layered hexagonal (held flat) Al0.75Sc0.25N with Y on 8.33% of the cation sites, clamped to the wurtzite phase's (0001) plane at -1% biaxial strain, one quasi-random Al32Sc12Y4N48 cell / DFT-LDA (remark: not checked against measurements) / energy relative to the wurtzite film: 297.3 meV per formula unit
bare Ru(0001), reaction Ru(EtCp)2 → C14H17Ru* + H* (by C-H scission; Ru(EtCp)2 = bis(ethylcyclopentadienyl)ruthenium) at a full inhibitor layer of pivalic acid (bound by tBuCOOH → C5H9O2* + ½ H2; 3.8 per nm²), 1.57 nm² cell / r²SCAN+rVV10 (remark: not checked against measurements; an unconfirmed saddle; the inhibitors move aside, over an unknown barrier) / E_TS relative to the separated reactants: 0.43 eV / activation energy E_a referenced to the adsorbed state: 1.10 eV / ΔE‡ shift of the TS level by the inhibitor (inhibited − uninhibited, best site on each): 2.72 eV
Hf3Ni2Si3 (Cmcm), r2SCAN structure, axes a < b < c / PBEsol + Boltzmann transport with a constant relaxation time (remark: the same calculation in r2SCAN missed its lab check on Hall coefficients for a constant mean free path) / normal Hall coefficient at 295 K (low field along a, negative for n-type conduction): -1.84 ×10⁻¹⁰ m³/C / low-field Hall coefficient R_0 for H ∥ b at T = 295 K: 2.53 ×10⁻¹⁰ m³/C / R_H (ordinary, B → 0, B ∥ c, T = 295 K, negative if electron-like): 7.07 ×10⁻¹⁰ m³/C / orientationally averaged weak-field ordinary Hall coefficient at 295 K: 2.59 ×10⁻¹⁰ m³/C
gas-phase reaction SiMe3(NHEt) → SiHMe3 + HN=CHMe / ωB97M(2)//PBE0-D3(BJ) (remark: not checked against measurements) / single-step enthalpy barrier at 298 K: 330.1 kJ/mol